CuNiCo3O8 [Cm], element: Li by the filling of voids (a learned potential's choice of filling) -> inserted Li per f.u. 1
SrNiTeO6 [R3, No. 146], element: Li by the filling of voids (a learned potential's choice of filling) -> inserted Li per f.u. 1
NiCr2O7 [P2_1, No. 4], element: Li by the filling of voids (a learned potential's choice of filling) -> inserted Li per f.u. 1
yavapaiite-type BaMo(PO4)2 by the filling of voids (a learned potential's choice of filling) -> inserted Li per f.u. 1
LiNiVO4 [Imma, No. 74], element: Li by the filling of voids (a learned potential's choice of filling) -> inserted Li per f.u. 1
PbMoF6 [R-3, No. 148], element: Li by the filling of voids (a learned potential's choice of filling) -> inserted Li per f.u. 1
Li2NiGa4 [P4/mmm, No. 123], element: Li by the filling of voids (a learned potential's choice of filling) -> inserted Li per f.u. 1
MnO2 [R-3m], element: Li by the filling of voids (a learned potential's choice of filling) -> inserted Li per f.u. 1